c-In2O3, In vacancy next to a substitutional Mo impurity at the In site, charge +1, spin 1/2, on the In site with 6 O at a mean 2.18 Å and the In site with 6 O at a mean 2.19 Å, about C1 symmetry, nucleus: Mo with 6 O at 1.75 to 2.20 Å, part of the defect, 5.45 Å from the atom with the most spin by DFT-HSE06 (remark: transition-metal guests' couplings missed their lab check; this charge is never the stable one) => principal value of A(⁹⁵Mo) smallest in magnitude 0.04 MHz, ⁹⁵Mo principal hyperfine coupling constant of intermediate magnitude -0.04 MHz, ⁹⁵Mo HFC tensor principal component (largest in magnitude) 0.04 MHz, core contribution to the Fermi contact term of ⁹⁵Mo 0.00 MHz
Ga-Zn-O in the amorphous phase (Ga:Zn at. ratio 1:1), O atom (bonded to 2 Ga and 1 Zn; 3.20 Å from the defect) at an O vacancy (charge +2; the missing O was bonded to 1 Ga and 3 Zn; nearest metals Ga at 2.1 Å, Zn at 2.2 Å, Zn at 2.3 Å, Zn at 2.4 Å and Zn at 3.7 Å) by HSE06 on r2SCAN geometries (remark: such values missed their lab check; a learned potential made the glass) => electric quadrupole coupling constant C_Q of the O-17 nucleus 6.54 MHz
amorphous InGaZnO4 with a surface OH density of 6.9 nm⁻², band of the twist of CH2 bonded to C and N (mixed with the rock of CH3 bonded to C; the lower in wavenumber of 2 such; one mode per cell) at the reacting site before the step O-H* + O-SiH2(NEt2)* → (O)2SiH2* + HNEt2 (earlier: SiH2(NEt2)2 binds at O-H and loses NEt2 as HNEt2), cell area 1.2 nm² by DFT-PBEsol (remark: such values missed their lab check in r2SCAN+rVV10; one small patch, and a learned potential made the glass) => ν̃_harm 1260 1/cm
amorphous phase of In-Ga-Zn-O with 2:3:1 cation stoichiometry, O atom (neighbours Ga at 1.83 Å (which has 3 O), Ga at 1.85 Å (4 O), Ga at 1.87 Å (5 O); 2.45 Å from the defect) at interstitial H (charge -1; as H on metal; nearest metals Ga at 1.6 Å, Ga at 2.3 Å, Ga at 2.5 Å, Ga at 2.7 Å and Ga at 3.0 Å) by DFT-r2SCAN (remark: such values missed their lab check; a learned potential made the glass; usually not the lowest form at this charge) => electric quadrupole coupling constant C_Q of the O-17 nucleus 4.57 MHz, electric field gradient asymmetry parameter 0.52
monoclinic (P21/c) HfO2 with Ba on 6.25% of the cation sites and Ta on 12.5% of the cation sites, stress-free, one quasi-random Hf26Ta4Ba2O64 cell by DFT (LDA) => mean static k value at fixed strain 20.1, lowest principal static dielectric constant at constant strain 15.8, intermediate principal value of the clamped static dielectric tensor 21.5, largest principal static relative permittivity ε^S 22.9
wurtzite AlN [P6_3mc], N vacancy next to a substitutional Y impurity at the Al site, charge 0, spin 1/2, about Cs symmetry, nucleus: N with 4 Al at 1.87 to 1.90 Å, 3.68 Å from the atom with the most spin, mean of 2 alike by PBEsol on HSE06 geometries => ¹⁴N isotropic hyperfine coupling constant 14.8 MHz, ¹⁴N dipolar HFCC A_dip (A∥ = A_iso + 2A_dip) 1.80 MHz, Voronoi atomic spin population ρ 0.042 electrons
gaseous Ga(CH3)I2 by ωB97X-D3(BJ) => net dipole moment 2.18 D
a free-standing (001) film of 6 cation layers cut from polar orthorhombic (Pca21) HfO2, polar axis c, 1×2 cell, with 2 × (OH⁻ added on the positive face and H⁺ added on the negative face), doped with 2 N for O and 1 O vacancy per 52 Å² cell, dopants in the outermost cation layer at the polarization's positive face by r2SCAN on r2SCAN+rVV10 geometries (remark: the same calculation in r2SCAN+rVV10 missed its lab check; includes a lasting rearrangement of the host; the doped film is only metastable with the dopants in the middle; includes a rearrangement of a face with the dopants in the middle) => ΔE_seg referenced to the centre of the slab (negative favours segregation) -0.794 eV per N
Si–O bond cleavage in the zirconium silicate cluster model SiF3–OZr(OH)3 by F⁻ in aqueous solution, with 3 extra explicit water molecules and 1 M etchant, via an associative route by ωB97M-V/C-PCM//B3LYP-D4 (remark: this method missed its lab check; includes the metal's uptake of water; the metal may hold too few waters; forms with a further bridge, which can be much lower, were left out) => G(INT3, adduct) − G(separated reactants) at 25 °C -89.9 kJ/mol, Gibbs free energy of the fourth transition state (Si-O bond cleavage) relative to the separated reactants at 25 °C -52.7 kJ/mol, Gibbs energy ΔG of the post-reactive complex relative to the reactants at infinite separation (25 °C) -68.3 kJ/mol
cyclo[CH2CH2CH2CH2CH2] on the Al-terminated (110) surface of D0₂₃ ZrAl3 by rev-vdW-DF2 (remark: this method missed its lab check) => E_ad (negative = bound) -0.40 eV, ΔE_f [CH4(g)/H2(g) reference] 3.06 eV
MoN [Pnma], Pd solute, chemical potentials bounded by the elemental phases or spontaneous vacancy formation, competing compounds not considered by RPBE on r2SCAN geometries (remark: the same calculation in r2SCAN missed its lab check; the perfect host can distort, which makes this less sure; this route is in doubt) => equilibrium E_a for Mo-vacancy-assisted diffusion from the ground-state site, Mo-rich 2.77 eV, N-rich equilibrium activation enthalpy of diffusion via V_Mo, with its most stable site as the zero of energy 2.33 eV
anatase TiO2 [I4_1/amd], substitutional Y impurity at the Ti site next to a substitutional Mg impurity at the Ti site, charge -1, atom: Mg with 6 O at 1.91 to 2.10 Å, part of the defect by HSE06 ΔSCF on r2SCAN geometries (remark: such values missed their lab check, which had only other elements; the frozen core may make Mg's shifts 10 to 20% too large) => ΔE_B(Mg 2p) relative to Mg_Ti (q = -2) 0.20 eV
reaction AlH(Cp)* → Al(Cp)* + H* on Al/Ir-terminated IrAl(110) by harmonic transition-state theory on optB88-vdW//rev-vdW-DF2 (remark: the same calculation in rev-vdW-DF2 missed its lab check on barriers; an adsorbate's ring lies on the surface, and has nearly left its metal; DFT didn't follow the whole path) => log10(k_f/s⁻¹) at 200 °C 6.3, log10(k_f/s⁻¹) at 300 °C 7.5, log10(k_f/s⁻¹) at 400 °C 8.3
cubic Y2O3 [Ia-3], F on O's site next to F on O's site, charge 0 by DFT-r2SCAN => mean Bader charge per atom for 2 Y atoms lying 3.4 Å from the defect center 2.22 e, mean Bader charge per atom for 2 O atoms lying 3.6 Å from the defect center -1.45 e, Bader charge of one Y atom 3.9 Å from the defect center 2.20 e, Bader charge of one O atom 4.0 Å from the defect center -1.47 e, Bader charge of one Y atom 4.2 Å from the defect center 1.41 e, Bader charge of one O atom 4.4 Å from the defect center -1.47 e
slab model of the monoclinic Hf0.5Zr0.5O2 (011) surface (P21/c, free-standing, 8 cation layers), alternating Hf/Zr layers, coverage of 1 NH3 per 38 Å² surface cell on each side by r2SCAN on r2SCAN+rVV10 geometries (remark: not checked against measurements; sensitive to the arrangement of H) => absolute electrostatic potential energy difference between the vacuum regions on either side of the slab 0.03 eV
reaction chd* → cyclo[CH2CHCHCHCHCH]* + H* on Mo(110) precovered with 2.3 (Cp) per nm², 1.75 nm² cell, chd: 1,3-cyclohexadiene by optB88-vdW//rev-vdW-DF2 (remark: the same calculation in rev-vdW-DF2 missed its lab check on clean surfaces' barriers; any barrier to entering the layer is left out) => transition-state energy relative to the gas-phase reactant -1.85 eV